Cu3Ta2O8 (space group P-1) by HSE06 (remark: not the ground state) => calculated band gap E_g 3.05 eV
intermetallic Mn2Pd6Ag(100) (space group C2/m), 8.2 Å thick by HSE06 (remark: not the ground state) => calculated band gap E_g 0.00 eV
Br2Cl4Rb2Ti (space group I4/mmm) by HSE06 => calculated band gap E_g 3.11 eV
Ta3Mo (space group Fm-3m), (110) surface, 4.6 Å film by HSE06 => calculated band gap E_g 0.00 eV